First-principles data

1. gaseous NiBr⁺, triplet, cation of: nickel monobromide: ωB97X-D3(BJ) (remark: a ground state's spin is unsure) Ni-Br distance 2.173 Å